{"compound": "In2GaAs3", "space_group": "I4/mmm", "method": "GGA-PBEsol", "cell volume per atom [Å³/atom]": 21.3}
{"compound": "In4Ga2P5As", "space_group": "#156", "system": "+4.5% axial strain in the [1-100] direction", "method": "r²SCAN", "cell volume per atom [Å³/atom]": 24.9}
{"compound": "TaIr2", "space_group": "#63", "method": "r²SCAN", "cell volume per atom [Å³/atom]": 15.4}
{"compound": "HfIrSb", "space_group": "#111", "method": "GGA-PBEsol", "cell volume per atom [Å³/atom]": 21.1}
{"compound": "Cr2Fe3Sn3", "space_group": "#47", "method": "SevenNet-0 (machine-learned potential)", "cell volume per atom [Å³/atom]": 15.4}
{"compound": "Sc2In2AlN5", "space_group": "R3m", "system": "R3m order with 12% unlike pairs", "method": "r²SCAN", "cell volume per atom [Å³/atom]": 11.3}
{"compound": "Sc2CF2", "space_group": "#166", "method": "LDA", "cell volume per atom [Å³/atom]": 12.3}
{"compound": "LiAg2PSe4", "space_group": "#82", "method": "r²SCAN", "cell volume per atom [Å³/atom]": 24.1}